Computed values

gas-phase negative ion formation via e⁻ + GaHCl₂ → GaHCl + Cl⁻ / B2GP-PLYP-D3(BJ)//ωB97X-D3(BJ) (remark: not checked against measurements) / thermodynamic energy threshold E_thr at 0 K 0.80 eV
freestanding (101)-oriented nonpolar Pbcn Hf₀.₅Zr₀.₅O₂ thin film with a thickness of 8 cation layers, 4.9 x 5.7 x 5.2 Å reference cell for hkl, interleaved Hf and Zr planes, uncovered surfaces / LDA on r2SCAN+rVV10 geometries (remark: not checked against measurements) / total energy of the corresponding bulk phase relative to the bulk m-phase (P21/c) 194.4 meV per cation
reaction Ir(EtCp)(chd)(g) + 26 H2O(g) → Ir(s) + 13 CO2(g) + 69/2 H2(g), chd: 1,3-cyclohexadiene / optB88-vdW//rev-vdW-DF2 (remark: this method missed its lab check, putting depositions too far uphill) / electronic reaction energy ΔEr 10.14 eV / Gibbs reaction energy at 200 °C, all gases at 1 bar each -6.47 eV / Gibbs reaction energy at 300 °C, all gases at 1 bar each -8.66 eV / Gibbs reaction energy at 400 °C, all gases at 1 bar each -10.95 eV
an O vacancy near the interface of orthorhombic Hf0.5Zr0.5O2(100) on amorphous SiO2, 5.9 Å into the orthorhombic Hf0.5Zr0.5O2 from interface 1, at a site bonded to 1 Hf + 2 Zr / HISS (remark: one site in one model; shallow levels aren't counted) / lowest-energy charge state with the Fermi level at the valence-band maximum of orthorhombic Hf₀.₅Zr₀.₅O₂ 2 e / preferred charge state with EF at the bottom of the conduction band of orthorhombic Hf₀.₅Zr₀.₅O₂ -2 e
amorphous TiO₂ with 4.1×10¹⁴ OH/cm², tetraisopropoxohafnium adsorbed, A = 1.46 nm², P = 10 Pa / transition-state theory on ωB97M-V//r2SCAN+rVV10 (remark: not checked against measurements; one patch of a glass that a learned potential made) / lg θeq for molecular adsorption at 250 °C, with no reactions considered 0.0
(111) surface of silicon with one H atop every top-layer Si atom, etch step (*Si)SiF3 + HCl(g) → *SiH + SiClF3(g) (HCl breaking the last Si-Si back bond; once the site has reacted with 2 HF), surface area of 1.15 nm² per cell / r2SCAN+rVV10 (remark: other bonds change too) / difference in zero-point energy between the transition state and the adsorbed state (TS minus adsorbed) -0.04 eV / ΔZPE of the transition state relative to the separated reactants -0.01 eV
tetragonal Mo₅Si₃ / rev-vdW-DF2 / ΔfH at T = 298 K within the harmonic approximation -0.368 eV atom⁻¹
N on O's site in amorphous In-Ga-Zn oxide (In:Ga:Zn = 1:3:2), at an O site originally bonded to Ga at 1.87 Å, In at 2.07 Å, In at 2.07 Å / DD-PBE0 (remark: a learned potential made the glass; not checked against measurements, and a related check on crystals missed; one site in one model) / trap depth Ec − Et (-1/+1) 1.77 eV / trap level Et − Ev (-1/+1) 2.20 eV
Si0.5Ge0.5(100), with OH on each dimer's Si and H on its Ge, on alternate sides of the row, surface O atom (bonded to Si, and to Mo of the adsorbate; level with the adsorbate-free surface's top heavy atom) beside the adsorbed product of the step O-H* + MoO2Cl2 → O-MoO2Cl* + HCl, coverage 0.82 per nm² / PBEsol ΔSCF on r2SCAN+rVV10 geometries (remark: its lab check passed, but had no case like this; one random arrangement of the alloy; the product may have lower forms; less sure, as electrons probably drifted into a level that the hole pulls down) / EB(O 1s) (adsorbate-free surface E_vac = 0, calibrated to one experimental line) 536.47 eV
Al(CH₃)₂Cl + SiH₃ → Al(CH₃)₂ + SiH₃Cl (abstraction, gas phase) / ωB97X-D3(BJ) / entropy change of the reaction at 298 K and 1 bar -4.5 J/(mol K) / zero-point energy correction to the reaction enthalpy 6.2 kJ/mol
MoSi2 (I4/mmm), free-standing 0.58 nm diameter [110] nanowire, 9 atoms per repeat, as Mo3Si6 / RPBE on rescaled r2SCAN geometries (remark: this method missed its lab check on elements' work functions; partly reconstructed from the ideal cut; counted from a Fermi level inside its gap) / electron work function 4.59 eV
Cu₂O(100) with bridging OH at an areal density of 5.6/nm², standing in for copper's native oxide, bis(cyclopentadienyl)ruthenium adsorbed, A = 1.43 nm² per cell / rev-vdW-DF2//r2SCAN+rVV10 (remark: not checked against measurements) / energy of molecular adsorption, with negative values meaning bound -0.66 eV
monoclinic HfO₂, Nb–vacancy complex (NbHf–VO), O site in a shell of 4 Hf, mean radius 2.20 Å, charge states -1 and -2 with net moments of 2 μB and 1 μB respectively / HISS (remark: such values missed their lab check) / optical ionization energy (vertical) for electron detrapping from charge -2 1.25 eV
an extra Cu atom in amorphous SiOₓ with x = 1.5, charge +1, mean over cells' lowest sites / r2SCAN (remark: this method missed its lab check; the glass is a bond-switching model) / shortest Cu–X distance (X = any atom) 1.98 Å
free-standing monolayer 1H-MoSe2 with one Mo vacancy, 80-atom supercell of the sheet / r2SCAN+rVV10 / E_HOMO − E_vac -5.33 eV / LUMO energy relative to the vacuum level -4.96 eV
α-Al2O3 (R-3c), C on Al's site next to a vacancy of O, charge 0, spin 1/2, about C1 symmetry, nucleus: O with 1 C at 1.47 Å and 3 Al at 1.94 to 2.13 Å, 1.47 Å from the atom with the most spin / HSE06 (remark: this charge is never the stable one) / ¹⁷O principal hyperfine coupling constant (smallest in magnitude) -0.64 MHz / oxygen-17 hyperfine interaction tensor eigenvalue with the middle absolute value -2.08 MHz / ¹⁷O A-tensor eigenvalue of largest magnitude -25.7 MHz / core contribution to the ¹⁷O Fermi contact term 4.29 MHz
orthorhombic Y₂B₃C₂ (Cmmm), structure optimized with r2SCAN, axes chosen so that b > c > a / HSE06 + Boltzmann transport with a constant relaxation time (remark: the same calculation in r2SCAN missed its lab check on Hall coefficients for a constant mean free path; a component's sign depends on the scattering that is assumed) / initial slope dρ_H/dB of the ordinary Hall resistivity for B ∥ a at 295 K (negative if electron-like) 0.278 ×10⁻¹⁰ m³/C / initial slope dρ_H/dB of the ordinary Hall resistivity for B ∥ b at 295 K (negative if electron-like) -0.531 ×10⁻¹⁰ m³/C / low-field ordinary RH (295 K, H ∥ c) 5.26 ×10⁻¹⁰ m³/C / direction-averaged initial slope dρ_H/dB of the ordinary Hall resistivity at 295 K (negative if electron-like) 1.67 ×10⁻¹⁰ m³/C
cadmium–iridium neutral-atom pair in isolation, lowest state identified, atoms colliding head-on, vs. initial relative kinetic energy / scalar-relativistic MP2 (remark: not checked against measurements) / minimum internuclear distance at a collision energy of 300 eV 0.988 Å
an isolated pair of neutral Ti and Te atoms, lowest electronic state found, relative to the separate atoms / scalar-relativistic r2SCAN (remark: not checked against measurements; r2SCAN's free Ti atom has a configuration that isn't the lowest in CCSD(T)) / pair interaction energy at an interatomic distance of 1.6 Å 13.85 eV / pair interaction energy at an interatomic distance of 1.8 Å 3.682 eV / pair interaction energy at an interatomic distance of 2 Å -1.128 eV / pair interaction energy at an interatomic distance of 2.2 Å -3.129 eV
dissociation of adsorbed BBr₃ into adsorbed BBr₂ and Br on Mo(110) / RPBE//rev-vdW-DF2 (remark: the saddle is mainly another motion than the bond's breaking; a reactant or product has no intact minimum) / activation barrier relative to the adsorbed reactant 0.12 eV / ETS − E(gas-phase reactant) 0.16 eV
Cu(111) (clean surface), reaction MoOF4 → MoOF3* + F*, A = 0.88 nm² per cell / optB88-vdW//r2SCAN+rVV10 (remark: not checked against measurements) / ΔE_rxn (separated reactants → adsorbed products, surface annealed) -0.10 eV
methylated amorphous SiO2 (a model of SiOCH), with 2.8 Si-CH3 and 1.4 OH per nm², inhibitor layer of trimethoxy(phenyl)silane (bound by SiPh(OMe)3 + H* → SiC8H11O2* + CH4O), 1.45 nm² cell / ωB97M-V//r2SCAN+rVV10 (remark: r2SCAN+rVV10 missed its lab check on layers' densities and losses; another form might fill its gaps; one patch of a glass that a learned potential made; the slab may have a lower form; this layer may not form) / full-layer coverage, until sites run out or further molecules gain over 0.5 eV less than the first 0.7 molecules per nm²
hexagonal Ru (P6₃/mmc), Al on Ru's site at the prismatic ⟨a⟩ edge dislocation, Burgers vector b = 1/3⟨11-20⟩, dislocation line ∥ [0001], glide plane (1-100), defect spacing along the line 8.5 Å / RPBE on PBEsol geometries (remark: the same calculation in r2SCAN missed its lab check in other metals) / defect–dislocation interaction energy, with attraction counted as positive 0.97 eV
hexafluorobutadiene adsorbed on amorphous InGaZnO4 with 6.9 OH per nm², associative (non-dissociative) adsorption at 0.86 nm⁻² / r2SCAN+rVV10 (remark: electrons probably enter the slab's conduction band, so it's sensitive to the cell and method; a lower structure may have been missed; one small patch, and a learned potential made the glass; the surface is metastable, as it has a lower form; a bond of the surface opens) / nonlocal vdW term of the adsorption energy -0.46 eV
an O vacancy near the interface of amorphous HfO2 on amorphous SiO2, 1.2 Å into the amorphous HfO2 from interface 1, total charge +1, reaction: H in the O vacancy → the vacancy + H on a nearby anion / HSE06 (remark: one path at one site in one model; the products have a lower arrangement; not checked against measurements) / Ea,rev 0.17 eV / energy of the final state relative to the initial state 2.80 eV
Ta3Si (P42/n) / rev-vdW-DF2 / d_min(Si-Ta) 2.571 Å / closest Ta–Ta separation 2.680 Å
aqueous conversion of [Ti(OH)(H2O)5]³⁺ (octahedral, singlet) to [Ti(OH)(H2O)6]³⁺ (pentagonal bipyramidal, singlet), equation balanced using liquid H2O / LC-ωPBE-D3(BJ)/SMD//B3LYP-D4 with no outer waters (remark: not checked against measurements) / ΔG⦵ at 25 °C 20.9 kJ/mol
orthorhombic Cu₂GeS₃ (Imm2), structure optimized with r2SCAN, axes chosen so that b > c > a / PBEsol (remark: its Fermi surface is small, so slight doping could change this greatly; it has a gap, or nearly one, in some functional, so may be no metal) / ballistic conductance per unit area across the (111) plane 0.0499 ×10¹⁵ S/m²
PF₃⁺ + Cu + 2e⁻ fragmentation channel of gas-phase Cu(PF₃) under electron ionization / CCSD(T)//ωB97X-D3(BJ) (remark: not checked against measurements) / thermodynamic energy threshold E_thr at 0 K 11.70 eV
rutile TiO₂ with 2 Ga_Ti and 2 H_i per 8-f.u. cell, lowest-energy configuration found, zero stress, space group P1 / HSE06 on r2SCAN+rVV10 geometries (remark: not checked against measurements) / calculated bandgap energy 4.08 eV
O vacancy in the vicinity of the a-Al₂O₃/a-HfO₂ interface, site with 3 Al and 1 Hf neighbors in amorphous Al₂O₃, 1.9 Å away from interface 2 / TASK (remark: one site in one model; shallow levels aren't counted; a nearby site is lower; a lower state of another sort isn't counted; a lower structure may be missing) / stable charge state at the VBM of amorphous HfO₂ 2 e / equilibrium charge state at EF = EC in a-HfO₂ 0.00 e
ZrO₂ in the tetragonal P42/nmc structure with Sr replacing 3.12% of the cations, charge-balanced by vacancies on 1.56% of the O sites, +2% biaxial strain relative to the polar phase's (111) plane, lowest-energy orientation for this phase, one Zr₃₁SrO₆₃ SQS cell / PBEsol (remark: the same calculation in r2SCAN+rVV10 missed its lab check; the tetragonal cell is distorted, and is tetragonal only on average) / energy relative to the polar orthorhombic Pca2_1 film 1.2 meV per formula unit